Simulation summary

rev-vdW-DF2 run on Cp adsorbed on Si-terminated HfSi(210) (axes b < c < a) finished: smallest bond length between C of the adsorbate and Hf of the surface = 2.49 Å, maximum C-C bond length within the adsorbate = 1.43 Å